Calculated properties

Formula, System, Theory, Remark, NQCC C_Q for ¹⁷O [MHz], Electric-field-gradient (EFG) asymmetry η
melt-quenched amorphous InGaZnO4 (quench rate 270 K/ps), "O atom (bonded to 2 In, 1 Ga and 1 Zn at 1.88 to 2.22 Å), no defects, quench #8", DFT-r2SCAN, such values missed their lab check; a learned potential made the glass, -3.72, 0.69